crystal & symmetry & case & functional & remark & electron work function [eV] \\
\hline
BaSr & - & (10-10)-oriented slab, about 11 Å thick, with Ca for the outermost Ba & GGA-PBEsol & - & 2.6 \\
CrWCN & P3m1 & (11-20) surface, 8.4 Å film & SCAN+rVV10 & - & 4.8 \\
LaNiCuAl2 & P4/nmm & (100) face, 8.4 Å film & rMS-RPBEl & - & 3.6 \\
HfZr4C5 & I4/mmm & (110) surface, 4.7 Å film & r2SCAN+SOC & - & 3.0 \\
Ti6GaN & R-3 & (11-20) face, 7.7 Å film & r²SCAN & - & 3.7 \\
ZrV2B2 & I4/mmm & (100) face, 6.8 Å film & r²SCAN & - & 4.2 \\
V2Al3 & P4132 & (001) face, 10.0 Å film & WC & - & 4.0 \\
FeNi5 & Cmmm & (010) face, 15.6 Å film & GGA-PBEsol & - & 4.9 \\
BaGa3Al & - & (100) film, about 11 Å thick & HSE06 & - & 3.5 \\
BaPtAuBiSb & P21/m & (010) face, 7.2 Å film & r²SCAN & - & 3.8 \\
Ti2WCu4Al & P21/m & (010) face, 8.3 Å film & HSE06 & - & 3.8 \\
L21 Ni2CuSb & - & (110) face, 10.4 Å film & HSE06 & - & 4.7 \\
SrIrIn2 & Cmcm & (001) face, 8.0 Å film & LDA & - & 3.7 \\
Ir2Rh & Immm & (001) face, 8.1 Å film & v2-sregTM & - & 4.8 \\
Sc3Cu & Immm & (010) face, 9.5 Å film & vdW-DF2 & - & 3.6 \\
MoAl4 & I4/m & (100) face, 6.5 Å film & HISS & - & 4.7 \\
Au2Ag7 & P-62m & (10-10) face, 20.6 Å film & GGA-PBEsol & - & 4.7 \\
TaGeTe4 & - & Bi substituting for Ge in a sheet, 1 in 6 & HISS & doubtful: the cells may differ in a second way, such as a distortion that only some of them made, so their differences needn't come from the stated change & 4.7 \\
BaPb3 & R-3m & (0001) face, 22.9 Å film & GGA-PBEsol & - & 3.2 \\
La2YNi & Pnma & (110) face, 8.6 Å film & GGA-PBEsol & - & 2.9 \\
TiVC & I-42d & (110) face, 4.8 Å film & GGA-PBEsol & - & 3.1 \\
Hf3Pt2PdZnIn2 & Amm2 & (010) face, 12.9 Å film & r²SCAN & - & 4.3 \\
Ti2Ni2Zn3 & R-3m & (0001) face, 12.4 Å film & r²SCAN & - & 4.4 \\
Rh4Ni & Immm & (001) face, 6.6 Å film & r2SCAN+SOC & doubtful & 4.8 \\
V4ZnGeC2 & P-6m2 & (11-20) face, 5.9 Å film & LDA & - & 3.8 \\
Au4InGa2 & - & (10-11)-oriented slab, about 11 Å thick (on the ordered crystal's own axes), with Al for the outermost Ga & GGA-PBEsol & - & 4.5 \\
Sc5AuAl4 & P4/mmm & (101) face, 9.9 Å film & HSE06 & - & 3.6 \\
Hf2TiS5Se & - & Sb_Hf defect (next to 6 S) in a sheet, 16.7% Sb & r²SCAN & doubtful & 6.0 \\
ZrNiAuAl & P-3m1 & (11-20) surface, 10.6 Å film & r2SCAN+rVV10 & - & 4.5 \\
Eu2O2S & P-3m1 & (11-20) face, 3.8 Å film & r²SCAN & - & 4.5 \\
Co3Ni & R-3m & (11-20) face, 3.7 Å film & r2SCAN+rVV10 & - & 4.3 \\
TiAlN2 & R-3m & (11-20) face, 8.7 Å film & GGA-PBEsol & - & 3.9 \\